Computed values

a substrate-free ZrO2 film 6 cation layers thick, cut parallel to the (101) plane of the tetragonal P42/nmc crystal (indexed on a 3.6 × 3.6 × 5.2 Å cell, bare, doped with 2 Gd for Zr and 1 O vacancy per 45 Å² cell, dopants in the outermost cation layer) was studied in LDA on r2SCAN+rVV10 geometries (remark: not checked against measurements), where its solution energy relative to bixbyite Gd2O3 and monoclinic ZrO2 equals -0.762 eV per Gd and its change in vacuum-level offset upon doping (face nearer the dopants minus far face) equals -0.15 eV.

Within r2SCAN+rVV10, a vacuum-separated HfO2 (001) slab containing 6 cation layers and constructed from the monoclinic structure (space group P21/c) (2×1 cell, bare, doped with 2 Gd for Hf and 1 O vacancy per 53 Å² cell, dopants in the outermost cation layer) (remark: not checked against measurements; includes a lasting rearrangement of the host) is found to have a solution energy relative to bixbyite Gd2O3 and monoclinic HfO2 of -0.376 eV per Gd and a change in vacuum-level offset upon doping (face nearer the dopants minus far face) of -1.21 eV.